Simulation summary

1. K<sub>2</sub>PdSe<sub>2</sub> in Immm: r2SCAN and r2SCAN+rVV10 ε<sub>s</sub> 9.0
2. K<sub>3</sub>GeSe<sub>3</sub> in C2/m: r2SCAN and r2SCAN+rVV10 ε<sub>s</sub> 7.9
3. Mn<sub>2</sub>VSbO<sub>6</sub> in P2<sub>1</sub>/c: r2SCAN+U and HSE06 ε<sub>s</sub> 23.5
4. Ca<sub>5</sub>AgO<sub>6</sub> in C2/m: r2SCAN and HSE06 ε<sub>s</sub> 14.6